DFT results

Within DFT-PBE, PbF2 [P4_2/mnm, tetragonal] (remark: doubtful: it includes the strain energy of another functional's geometry) is found to have an energy relative to the Pnma structure of 20.92 meV/atom.

PtSi [F-43m] was studied in PET-OMat-S (machine-learned potential), where its energy relative to the Pnma structure equals 248.7 meV/atom.

Within DFT-PBE, PdGe [P6_3/mmc, hexagonal] (initialized in the wurtzite phase) is found to have an energy relative to the Pnma structure of 340.0 meV/atom.

CaCo2O4 [Fd-3m, cubic] was studied in PBE+rVV10L+U (remark: doubtful: it includes the strain energy of another functional's geometry), where its energy relative to the Pnma structure equals 73.77 meV/atom.

Within rSCAN, β-ZrSi [Cmcm] (remark: doubtful: it includes the strain energy of another functional's geometry) is found to have an energy relative to the Pnma structure of 1.23 meV/atom.

Within PBE+D3(BJ), hexagonal HgO [P3_121, trigonal] is found to have an energy relative to the Pnma structure of 1.72 meV/atom.

tetragonal perovskite SrHfO3 was studied in DFT-PBEsol, where its energy relative to the Pnma structure equals 6.20 meV/atom.

Within DFT (LDA), KNO3 [R32, rhombohedral] is found to have an energy relative to the Pnma structure of 30.58 meV/atom.

Within DFT-r2SCAN, NbP [P63/mmc] (started as NiAs type) (remark: doubtful: it includes the strain energy of another functional's geometry) is found to have an energy relative to the Pnma structure of -73.46 meV/atom.

Within DFT-PBE, PdSn [R-3m, rhombohedral] (remark: doubtful: it includes the strain energy of another functional's geometry) is found to have an energy relative to the Pnma structure of 192.6 meV/atom.

IrSi [Pm-3m, cubic] was studied in PET-OMAD-S (machine-learned potential), where its energy relative to the Pnma structure equals 362.9 meV/atom.

rutile (TiO2) was studied in Buckingham (force field), where its energy relative to the Pnma structure equals -343.8 meV/atom.

Within SevenNet-l3i5 (machine-learned potential), Al2SiO5 [Cmcm, orthorhombic] is found to have an energy relative to the Pnma structure of 103.6 meV/atom.

Within SevenNet-l3i5 (machine-learned potential), SrZrO3 [Imma, orthorhombic] is found to have an energy relative to the Pnma structure of 4.92 meV/atom.

Within DFT-PBE, TiSi [F-43m, cubic] (remark: doubtful: it includes the strain energy of another functional's geometry) is found to have an energy relative to the Pnma structure of 1381 meV/atom.

CaF2 [Pmc2_1, orthorhombic] was studied in PW91, where its energy relative to the Pnma structure equals 130.8 meV/atom.